Simulation summary

SevenNet-l3i5 (machine-learned potential) gives AgMn2InTe4 [I-42m] a lowest optical-branch frequency at the BZ center (negative for an imaginary mode) of 43.57 cm-1.

DD-r2SCANH predicts that Pt2Te2ClF3 [No. 1] has a calculated smallest direct gap of 2.384 eV.

HSE06 gives NiCoZrSi2 [No. 119] (+1% strain applied along the [001] axis) (remark: without LO-TO splitting) an ω_max(Γ) of 479 cm-1.

r2SCAN gives Al2GaInN4 [No. 38] a calculated smallest direct gap of 2.122 eV.

HSE06 gives TiYPO [No. 129] a calculated electronic band gap of 0.00 eV.

r2SCAN gives Rb2Cd2SnTe4 [C2/m] a volume of 36.9 Å^3/atom.

PBEsol+SOC predicts that ZnPd5As [P4/mmm] (on the lattice of MgPd5As) has a near-Fermi-level density of states (DOS, window half-width ≈ 0.2 eV) of 0.457 states/eV per atom.

PBEsol predicts that BiAgLiAsO6 [No. 146] has a bulk modulus K of 57 GPa.

rSCAN predicts that Ru2Nb [No. 194] has a near-Fermi-level density of states (DOS, window half-width ≈ 0.2 eV) of 1.012 states/eV per atom.

PBEsol gives V2NiCu [P4/mmm] an electron-phonon resistivity at 300 K of 17.9 uOhm cm.

N12 predicts that InTlNa2Br4 [No. 10] has a mean clamped-ion dielectric constant of 3.828 and an orientationally averaged refractive index in the long-wavelength limit of 1.957.

HSE06 predicts that GaMo2TiC2 [No. 194] has a calculated electronic band gap of 0.00 eV.

PBEsol predicts that TaW2Mo3 [P4/mmm] has a volume of 15.8 Å^3/atom.

SevenNet-l3i5 (machine-learned potential) gives AgCoTi4 [No. 123] a bulk modulus K of 141 GPa.

rVV10 predicts that SnPb2O4 [P1] (+3% biaxial strain in the (001) plane) (remark: without LO-TO splitting) has an ω_max(Γ) of 586 cm-1.

rMS-RPBEl predicts that HgZnAg8Sr2 [No. 187] has a near-Fermi-level density of states (DOS, window half-width ≈ 0.4 eV) of 0.366 states/eV per atom.

PBEsol predicts that CaIrRh [Imma] has a lowest optical-branch frequency at the BZ center (negative for an imaginary mode) of 76.36 cm-1.

LDA predicts that Au2Fe3MnC2 [No. 6] (remark: doubtful: it includes the strain energy of another functional's geometry) has a formation enthalpy of 0.05 eV/atom.

PET-MAD-S 1.6 (machine-learned potential) predicts that In2Rb3I5 [No. 12] has a polycrystalline shear modulus in the Voigt-Reuss-Hill approximation of 5.51 GPa, a Young's modulus E in the Hill approximation of 14.18 GPa, a Poisson's ratio (Voigt–Reuss–Hill average) of 0.287, a longitudinal sound velocity v_l (polycrystalline) of 2.158 km/s, a v_t (polycrystal) of 1.180 km/s and a Debye temperature Θ_D from the average sound velocity of 108.5 K.

revPBE0 gives Hg3CdSe2Te2 [No. 35] (constrained to the MgHg3Se2Te2 lattice) (remark: doubtful: the run may have ended in a false, metastable or unconverged electronic or spin state) a calculated smallest direct gap of 0.431 eV.

PET-MAD-S 1.6 (machine-learned potential) gives antiperovskite InSc3N (-2% strain applied along the [111] axis) an energy relative to the unstrained structure of 4.099 meV atom⁻¹ and a σ_uniaxial (tensile > 0) of -3.791 GPa.

PET-OMAD-S+D3(BJ) (machine-learned potential) gives MgGaAlSe3Te [P1] a bulk modulus K of 38 GPa.

r2SCAN+SOC gives LuNa3I6 [No. 146] a volume of 38.4 Å^3/atom.

PBEsol gives InTa3 [No. 65] a volume of 18.4 Å^3/atom.